First-principles data

At the optPBE-vdW level, Bi incorporated on the Te sublattice (site 2 of 2) in H1 Ta1 Te2 (R3m) (1 of 32 replaced) shows a net spin moment of the cell of 0.973 μB and a largest spin moment on one atom of 0.150 μB. At the PBEsol level, a (11-20) slab of Cu1 Mo1 Ni1 (P-6m2) (thickness t = 8.2 Å) shows a density of states within about 0.2 eV of the Fermi level of 1.109 states/eV per atom. According to r2SCAN, the (010) surface of Zr2Ti3Ge4 (P21/c) (13.8 Å film) has a surface energy of 2.2 J/m². At the r2SCAN level, Ba4 Ca1 Zn1 (P4/mmm) shows a bulk modulus of 12 GPa. At the PBEsol level, a neutral W-site vacancy in Mo3 Ta1 W2 (P4/mmm) (cell size N_atoms = 24) shows a density of states within about 0.4 eV of the Fermi level of 0.678 states/eV per atom. At the PBEsol level, the (110) surface of Y4CoAg (C2/c) (13.5 Å film) shows a calculated band gap of 0.0 eV. According to PBEsol+DMFT, Ru substituting for Ir in RbIrTe2 (R-3m) (1 in 7) has a largest lasting moment of a d shell in the paramagnet of 0.141 μB and a largest instantaneous moment of a d shell of 1.272 μB. At the r2SCAN+SOC level, a (11-20) slab of As2 La1 Pt2 Sr1 (P-3m1) (thickness t = 8.6 Å) (remark: doubtful: it includes the strain energy of another functional's geometry) shows a surface energy of 1.1 J/m². According to PET-OMat-S (machine-learned potential), TaFeP (Pnma) has a formation energy of -0.8 eV per atom. At the PBEsol level, a neutral W-site vacancy (next to 6 Mo and 2 W) in Mo5 Nb2 W5 (C2/m) (36-atom supercell, referenced to the pure elements) shows a formation energy of 4.1 eV. At the r2SCAN level, a neutral Pd-site vacancy (site 1 of 3) in As3 Ge1 Pd4 Sr2 (P-4m2) (cell size N_atoms = 30) shows a density of states within about 0.4 eV of the Fermi level of 0.504 states/eV per atom. At the PBEsol level, a neutral Rh vacancy in Zr2MoRh (P4/mmm) (32-atom cell) shows a density of states within about 0.4 eV of the Fermi level of 0.844 states/eV per atom.